Task: estimate the optB86b-vdW result for Lu2Cu2SrPbS6 (Amm2).
Answer: calculated energy gap 1.62 eV

Task: estimate the GW (G₀W₀@PBEsol) result for Zn6STe5 (P3m1) (-1.5% biaxial strain in the (10-10) plane).
Answer: calculated energy gap 1.29 eV